crystal & space group & case & functional & remark & result \\
\hline
α-cristobalite SiO$_{2}$(101) with OSiMe3 and OH coverages of 2.4 and 2.4 nm⁻² & - & surface C atom (bonded to 3 H, and to C of the adsorbate; 2.0 Å below the adsorbate-free surface's top heavy atom) beside reacted hexafluorobutadiene (turned into C5H3F6 (with CH3 from the slab, on Si)), coverage 0.61 per nm² & r2SCAN ΔSCF on r2SCAN+rVV10 geometries & its lab check passed, but had no case like this; one of several forms of this termination; other products may be lower & C 1s XPS peak position on a binding-energy scale zeroed at the adsorbate-free surface's vacuum level and calibrated with one measured line 289.69 eV \\
anatase-phase TiO$_{2}$ with 2 Al substituted for Ti and 1 O atom removed in a cell of 8 formula units & - & lowest arrangement found, (101) film at 0% biaxial strain, space group P-1, the ideal anatase cell's axes & PBEsol on r2SCAN+rVV10 geometries & this method missed its lab check; the anatase cell is partly reconstructed; for one orientation of the dopants & optical dielectric constant ε$_{opt}$ (E ∥ a) 5.53; high-frequency relative permittivity ε$_{∞}$ in the b direction 5.55; electronic (ion-clamped) permittivity along c 5.57 \\
gaseous Pb(OH)4 & - & name: tetrahydroxolead & ωB97M-V//ωB97X-D3(BJ) & - & O 2p contribution to the orbital from which the electron is removed in vertical ionisation 97 %; r$_{rms}$ of the orbital vacated on vertical ionisation 2.2 Å \\
YPdTl & P-62m & r2SCAN structure & LAK + Boltzmann transport with a constant mean free path & the same calculation in r2SCAN missed its lab check; so anisotropic that a polycrystal's value can lie far from the mean & Hall carrier concentration n$_{H}$ at 295 K (from the magnitude of the mean R$_{H}$) 1.78 ×10²² cm⁻³; ratio of Hall mobility to mean free path (in nm) at 295 K 1.79 cm²/Vs \\
gaseous GaMe2(OH) & - & name: hydroxodimethylgallium & B2GP-PLYP-D3(BJ)//ωB97X-D3(BJ) & not checked against measurements; the ion is at best metastable & EA_adiab -0.11 eV; vertical electron detachment energy of the anion 0.74 eV \\
gaseous ZnMe(dmae) & - & name: (2-dimethylaminoethoxo)(methyl)zinc & ωB97M-V//ωB97X-D3(BJ) & - & O 2p contribution to the orbital from which the electron is removed in vertical ionisation 75 %; H 1s contribution to the orbital from which the electron is removed in vertical ionisation 14 %; C 2p contribution to the orbital from which the electron is removed in vertical ionisation 4 %; r$_{rms}$ of the orbital vacated on vertical ionisation 1.4 Å \\
Mo self-diffusion along the coincidence interface of Mo(110) with Ti(0001) & - & matched at 15:14 surface cells, rotated by 0.4°, Ti strained by 1.4% and -0.6% & r2SCAN & this method missed its lab check; an idealized interface; metastable, as the host can rebuild around the defect & molybdenum vacancy formation energy 2.75 eV \\
decomposition of adsorbed CCHC(C)CH(C)O to adsorbed CCHC(C)CHO and adsorbed atomic carbon on the Ru(10$\bar{1}$1) surface & - & - & optB88-vdW//rev-vdW-DF2 & the same calculation in rev-vdW-DF2 missed its lab check & activation energy from the adsorbed reactant 0.47 eV \\
reaction Ni(Me-amd)2* + H* → Ni(Me-amd)* + HMe-amd* on Ni-terminated δ-Ni2Si(100) (axes b < a < c) & - & HMe-amd: N,N'-dimethylacetamidine, Me-amd: N,N'-dimethylacetamidinate & RPBE//rev-vdW-DF2 & this method puts whole depositions too far uphill & reaction energy E$_{rxn}$, non-interacting separate adsorbates -0.63 eV \\
pair of neutral He and In atoms in vacuum & - & lowest electronic state found, head-on collision, by centre-of-mass energy & scalar-relativistic PBE0 & not checked against measurements & internuclear separation at closest approach for E = 1 eV 1.856 Å; internuclear separation at closest approach for E = 3 eV 1.524 Å; internuclear separation at closest approach for E = 10 eV 1.201 Å; internuclear separation at closest approach for E = 30 eV 0.936 Å; internuclear separation at closest approach for E = 100 eV 0.660 Å; internuclear separation at closest approach for E = 300 eV 0.4521 Å \\
gaseous Mg(O2CH) & - & name: (formato)magnesium & PBE0-D3(BJ)//ωB97X-D3(BJ) & not checked against measurements & vertical IE 7.21 eV; AIE 7.08 eV; VEA 0.82 eV; EA_adiab 0.99 eV; vertical electron detachment energy of the anion 1.16 eV \\
amorphous InGaO_x (In/Ga = 3/1) & - & Ga atom (neighbours O at 1.94, 1.95, 1.95 and 1.98 Å; H at 1.66 Å; nearest metal In at 2.96 Å; 1.66 Å from the defect) at an O vacancy holding two H (charge 0; as two H on metals; the missing O was bonded to 2 In and 2 Ga; nearest metals Ga at 2.1 Å, In at 2.1 Å, Ga at 2.2 Å, In at 2.5 Å and Ga at 3.3 Å) & HSE06 ΔSCF on r2SCAN geometries & not checked against measurements; a learned potential made the glass & E$_{B}$(Ga 2p) − ⟨E$_{B}$(Ga 2p, defect-free film)⟩ -0.17 eV \\
a-InGaZnO (In:Ga:Zn = 2:1:1) & - & O atom (neighbours Ga at 1.84 Å (which has 3 O), In at 2.21 Å (6 O), In at 2.23 Å (5 O); 2.9 Å from the defect) at an O vacancy (charge +1; the missing O was bonded to 1 In, 1 Ga and 1 Zn; nearest metals Ga at 1.6 Å, In at 2.3 Å, Zn at 2.6 Å, Ga at 3.4 Å and Zn at 3.5 Å) & LAK on r2SCAN geometries & a learned potential made the glass; this form is never the stable one in HSE06 & s-projected atomic spin population (PAW sphere) 0.004 electrons; on-site p spin magnetisation within the PAW radius 0.060 electrons \\
the reaction MoO2I2* + Si* → MoO2I* + SiI* on Mo(110) & - & - & harmonic transition-state theory on r2SCAN+rVV10//rev-vdW-DF2 & the same calculation in rev-vdW-DF2 missed its lab check on barriers; a bond is so stretched that an adsorbate may be little more than its pieces & common logarithm of the rate constant of the back reaction in s⁻¹ per site, at 300 °C and unit coverages 8.7 \\
WSi$_{2}$ & I4/mmm & stacking fault in the (110) plane, with a shift of 1/4[1-11], under 3% tensile strain along the plane's normal, counting the work against that constant stress & RPBE on r2SCAN geometries & the same calculation in r2SCAN missed its lab check & fault energy per unit area 511 mJ/m² \\
an adlayer of SiCl on Si-terminated C54-TiSi2(111) & - & 1.36 nm² cell & rev-vdW-DF2 & the surface itself rearranges; at best metastable in rev-vdW-DF2 & WF at 5.9 per nm² 5.46 eV; mean net charge per adsorbate from Bader analysis, coverage 5.9 per nm² -0.18 e; WF at 11.0 per nm² 5.52 eV; mean net charge per adsorbate from Bader analysis, coverage 11.0 per nm² -0.13 e \\
glassy InGaZnO$_{4}$ & - & O atom (bonded to 2 In and 2 Ga at 1.92 to 2.16 Å), defect-free, quenched sample 5 & r2SCAN with semicore states & such values missed their lab check; a learned potential made the glass & ¹⁷O quadrupolar coupling constant C_Q 2.49 MHz \\
aqueous complexation reaction [Ru(H$_{2}$O)$_{6}$]³⁺ + SO$_{4}$²⁻ = [Ru(SO$_{4}$)(H$_{2}$O)$_{5}$]⁺ + H$_{2}$O & - & ligand, in any protonation state: sulfate & LC-ωPBE-D3(BJ)/SMD//B3LYP-D4 with no outer waters & the same calculation in ωB97M-V/SMD missed its lab check; the method's mean absolute error on like measurements is 8.8 log units & log stability constant (log₁₀ K) at 25 °C 20.0 \\
wurtzite Al0.75Sc0.25N with O on 6.25% of the anion sites and compensating vacancies on 2.08% of the cation sites & - & stress-free, one quasi-random Al35Sc12N45O3 cell & PBEsol & - & low-frequency dielectric constant for E ⊥ c, clamped cell 9.38; static dielectric tensor component ε$_{33}$ at fixed strain 12.33 \\
a-InGaZnO (In:Ga:Zn = 4:1:1) & - & O atom (bonded to 3 In and 1 Ga; 3.60 Å from the defect) at an O vacancy (charge +2; the missing O was bonded to 3 In and 1 Zn; nearest metals Zn at 2.1 Å, In at 2.4 Å, In at 2.7 Å, In at 2.8 Å and Ga at 3.2 Å) & LAK on r2SCAN geometries & such values missed their lab check; a learned potential made the glass; includes a lasting rearrangement of the glass & ¹⁷O quadrupolar coupling constant C_Q 2.51 MHz \\
amorphous HfO2 with 6.7 OH per nm² & - & reaction [C6H5S]* + Hf(NMe2)4 → NMe2* + [C6H5S]Hf(NMe2)3 (Hf(NMe2)4 = tetrakis(dimethylamido)hafnium) at a full inhibitor layer of benzenethiol (bound by PhSH + OH* → C6H5S* + H2O; 4.2 per nm²), less one molecule per cell,, 1.19 nm² cell, gas at 10 Pa & transition-state theory on ωB97M-V//r2SCAN+rVV10 & not checked against measurements; from a constrained structure, not a true saddle; one patch of a glass that a learned potential made; the separated products may be too high; the true top may be higher; with estimated vibrations & log10 of the net rate per site in s⁻¹ at 150 °C, for this reaction in the absence of competing ones 3.0; log10 of the net rate per site in s⁻¹ at 250 °C, for this reaction in the absence of competing ones 1.8; log10 of the net rate per site in s⁻¹ at 350 °C, for this reaction in the absence of competing ones 0.6 \\
the gas-phase reaction Ti(OH)(OMe)3 → Ti(OH)(OMe)2 + OMe & - & - & r2SCAN-D4//PBE0-D3(BJ) & not checked against measurements & bond dissociation enthalpy at 298 K 394.2 kJ/mol \\
amorphous Al2O3 with 7.2 OH per nm², carrying the product of MoCl5 → MoCl4* + Cl* (with one of the surface's O pulled off it and onto the Mo in the product's settled form, so that the unit has no bond to the surface) & - & H2 adsorbed, 1.11 nm² cell, gas at 10 Pa & transition-state theory on r2SCAN+rVV10 & not checked against measurements; one patch of a glass that a learned potential made; the precursor's own reaction is doubtful; the slab has a lower form & log10(equilibrium coverage) of the molecularly adsorbed species at 250 °C, as a fraction of sites and with reactions neglected -7.0 \\
the gas-phase insertion WF6 + SiCl2 → W(SiCl2F)F5 & - & - & transition-state theory with Eckart tunneling on ωB97M-V//ωB97X-D3(BJ) & this method missed its lab check on rates; may be far slower at low pressure & log10(k$_{∞}$/cm³ molecule⁻¹ s⁻¹) at 100 °C -20.9; log10(k$_{∞}$/cm³ molecule⁻¹ s⁻¹) at 200 °C -19.5; log10(k$_{∞}$/cm³ molecule⁻¹ s⁻¹) at 300 °C -18.6; log10(k$_{∞}$/cm³ molecule⁻¹ s⁻¹) at 400 °C -17.9 \\
bromine adatom layer on (110)-oriented tetragonal-phase MoSi$_{2}$ with Mo/Si surface termination & - & 1.25 nm² cell & optB88-vdW//rev-vdW-DF2 & not checked against measurements & adsorbate formation energy averaged over the layer, 0.8 nm⁻², with the chemical potential set by Br$_{2}$(g) -2.10 eV; adsorbate formation energy averaged over the layer, 3.2 nm⁻², with the chemical potential set by Br$_{2}$(g) -2.02 eV; adsorbate formation energy averaged over the layer, 5.6 nm⁻², with the chemical potential set by Br$_{2}$(g) -1.98 eV; adsorbate formation energy averaged over the layer, 6.4 nm⁻², with the chemical potential set by Br$_{2}$(g) -1.85 eV; adsorbate formation energy averaged over the layer, 7.2 nm⁻², with the chemical potential set by Br$_{2}$(g) -1.74 eV \\
SiO$_{2}$/Si(110) & - & O atom (bonded to 2 Si at 1.61 Å with an angle of 142°; 4.1 Å from the defect's centre; 3.6 Å into the amorphous SiO2 from the interface) at a Si dangling bond (backed by three O) (charge 0; spin moment 1 μB; 4.3 Å into the amorphous SiO2 from the interface) in a stack & PBEsol ΔSCF on HSE06 geometries & atoms' shifts narrowly missed their lab check; one small model of the interface & initial-state component of the O 1s CLS vs. the same atom in the defect-free cell 0.00 eV; O 1s chemical shift due to final-state effects, relative to the same atom in the defect-free system 0.00 eV \\
4-atom Bi nucleus on a Cu(111) substrate & - & lowest flat-lying form & r2SCAN+rVV10 & - & d$_{min}$(Bi-Bi) in the cluster 3.11 Å; distance to the nearest surface Cu atom 2.63 Å; sum of the Bader charges of the cluster atoms 0.41 e; net Hirshfeld spin moment of the cluster 0.0 Bohr magnetons; adhesion energy from a single-point free-cluster reference at the supported geometry (positive if bound) 7.44 eV \\
CH$_{2}$OH on Ir(111) & - & - & rev-vdW-DF2 & - & Bader charge on the adsorbate (net) -0.07 e; work function shift on adsorption at 1 adsorbate per 1.03 nm² -0.60 eV; highest adsorbate normal-mode frequency (harmonic approximation) 3528 cm^-1 \\
the gas-phase dissociation Ru(CO)(PMe3) → Ru(PMe3) + CO & - & - & PBE0-D3(BJ)//ωB97X-D3(BJ) & not checked against measurements; a ground state's spin is unsure & bond dissociation energy (BDE) at 0 K 2.44 eV \\
the gas-phase dissociative electron attachment e⁻ + SF → S + F⁻ & - & - & B2GP-PLYP-D3(BJ)//ωB97X-D3(BJ) & not checked against measurements & thermochemical threshold E$_{th}$(0 K) 0.18 eV \\
vacuum-separated ZrO$_{2}$ (011) slab containing 8 cation planes and constructed from the non-centrosymmetric orthorhombic structure (space group Pca2_1) & - & polar axis c, at +3% biaxial strain, with 1 × (OH⁻ added on the positive face and H⁺ added on the negative face) per 40 Å² cell & one-shot HSE06 on r2SCAN+rVV10 orbitals and geometries & this method missed its lab check; sensitive to the arrangement of H; the k-mesh can miss a band edge & ionization energy from the bulk VBM at the positive polar surface 8.14 eV; IE from the bulk valence band edge (P⁻ face) 6.46 eV \\
a-InGaZnO (In:Ga:Zn = 1:2:1) & - & O atom (bonded to 1 In, 1 Ga and 1 Zn; 3.61 Å from the defect) at an O vacancy holding two H (charge 0; as two H on metals; the missing O was bonded to 3 In; nearest metals In at 2.1 Å, In at 2.1 Å, In at 2.1 Å, Ga at 3.2 Å and Zn at 3.7 Å) & r2SCAN & such values missed their lab check; a learned potential made the glass; the sign means little, as η is near 1 & ¹⁷O quadrupolar coupling constant C_Q 4.07 MHz; EFG tensor asymmetry 0.93 \\